Simulation summary

| crystal | symmetry | case | method | remark | result |
|---|---|---|---|---|---|
| NbNiAl2 intermetallic | P4/mmm | aluminum-site silicon (Si_Al), 1 in 16 | SCAN+rVV10 | - | near-Fermi-level density of states (DOS, window half-width ≈ 0.4 eV) 0.382 states/eV per atom |
| neptunium palladium silicide (NpPd2Si2) | I4/mmm | silicon-site antimony (Sb_Si), 1 in 10 | r²SCAN | not the ground state | near-Fermi-level density of states (DOS, window half-width ≈ 0.4 eV) 0.773 states/eV per atom; spin polarization P close to the Fermi level 29.07 %; total magnetization of the cell 19.53 μ_B; largest atomic spin magnetic moment 3.761 μ_B |
| La2AgAl7 | P-4m2 | - | HSE | - | near-Fermi-level density of states (DOS, window half-width ≈ 0.4 eV) 0.293 states/eV per atom |
| CSi5Sn6 | Cm | - | r2SCAN+SOC | - | near-Fermi-level density of states (DOS, window half-width ≈ 0.4 eV) 0.120 states/eV per atom |
| neptunium selenide (Np3Se4) | I-43d | neutral neptunium vacancy defect (Vac_Np), 28-atom cell | BEEF-vdW | - | near-Fermi-level density of states (DOS, window half-width ≈ 0.4 eV) 1.698 states/eV per atom; spin polarization P close to the Fermi level 99.79 %; total magnetization of the cell 45 μ_B; largest atomic spin magnetic moment 4.000 μ_B |
| In7Al intermetallic | Fm-3m | neutral aluminum vacancy defect (Vac_Al), 32-atom cell | r2SCAN+SOC | doubtful | near-Fermi-level density of states (DOS, window half-width ≈ 0.4 eV) 0.527 states/eV per atom |
| Zr4CuGa intermetallic | I422 | neutral antisite zirconium on the gallium sublattice (Zr_Ga), 24-atom cell | HSE12s | - | near-Fermi-level density of states (DOS, window half-width ≈ 0.4 eV) 0.799 states/eV per atom |
| Cr2RhN | P-6m2 | neutral Cr-on-Rh antisite, 36-atom cell | HSE | - | near-Fermi-level density of states (DOS, window half-width ≈ 0.4 eV) 0.590 states/eV per atom |
| CGe5Si2 | Cmm2 | neutral germanium interstitial (Ge_i), 32-atom cell | optPBE-vdW | - | near-Fermi-level density of states (DOS, window half-width ≈ 0.4 eV) 0.224 states/eV per atom |
| BrCoO2Sr | Cmcm | - | vdW-DF-cx | - | near-Fermi-level density of states (DOS, window half-width ≈ 0.4 eV) 0.534 states/eV per atom; spin polarization P close to the Fermi level -96.23 %; largest atomic spin magnetic moment 1.631 μ_B |
| Y2AlIr3 intermetallic | R-3m | - | r²SCAN | - | near-Fermi-level density of states (DOS, window half-width ≈ 0.4 eV) 0.554 states/eV per atom |
| Mg3Au2Zn2 intermetallic | Cmmm | - | rev-vdW-DF2 | doubtful | near-Fermi-level density of states (DOS, window half-width ≈ 0.4 eV) 0.258 states/eV per atom |